Simulation summary

[r²SCAN] Fe2ScGe(0001) in #194: specific surface energy = 1.29 J m-2
[r²SCAN] GaIr4Mn3(0001) in #187: specific surface energy = 1.94 J m-2
[r²SCAN] NdFeO3 (neodymium orthoferrite) in #62, (012)-oriented surface: specific surface energy = 1.38 J m-2
[r²SCAN] MgCrAs in P4/nmm, (111) surface: specific surface energy = 0.80 J m-2
[r²SCAN] AlCo5Si2(201) in #55: specific surface energy = 2.03 J m-2
[r²SCAN] Ti4SiN3 in P63/mmc, (20-23) surface: specific surface energy = 1.98 J m-2
[r²SCAN] GaZnMn2(001) in #139: specific surface energy = 1.66 J m-2
[r²SCAN] W2AlCuN4(100) in #58: specific surface energy = 2.40 J m-2
[r²SCAN] Ir2FeMg(311) in #225: specific surface energy = 2.45 J m-2
[r²SCAN] Zn2Co3ReAsS7 in P-43m, (110) surface, no spin (remark: may be polar): specific surface energy = 1.00 J m-2
[r²SCAN] monoclinic copper(II) fluoride(100) in #14: specific surface energy = 0.28 J m-2
[r²SCAN] Pd6Fe2B(111) in #225: specific surface energy = 1.52 J m-2
[r²SCAN] NbV4CrAu2 in P-4m2, (201) surface: specific surface energy = 2.20 J m-2
[r2SCAN+rVV10] VTe4 in P4/mcc, (211) surface (remark: perhaps lowered by a distortion): specific surface energy = 0.38 J m-2
[r²SCAN] Bi2In3Li3(10-11) in #166: specific surface energy = 0.47 J m-2
[GGA-PBEsol] Li2Ti3VN6 in C2/m, (131) surface: specific surface energy = 1.05 J m-2
[r²SCAN] Ti5Sc3N8(01-12) in #166: specific surface energy = 1.42 J m-2
[r²SCAN] Sr2RhO5 in P212121, (103) surface (remark: may be polar): specific surface energy = 0.79 J m-2
[r²SCAN] alpha-calcium nitride(111): specific surface energy = 0.78 J m-2
[r²SCAN] ScMnSi in P-62m, (30-31) surface: specific surface energy = 1.80 J m-2
[GGA-PBEsol] Zr2PbO2(001) in #139: specific surface energy = 1.24 J m-2
[r²SCAN] Cs4(OCN)Cl3 in I4mm, (312) surface: specific surface energy = 0.15 J m-2
[r2SCAN+U] Sr6BiFeB6O18(11-20) in #148 (remark: perhaps lowered by a distortion): specific surface energy = 1.02 J m-2
[r²SCAN] TiCo2Ge(211) in #225: specific surface energy = 2.48 J m-2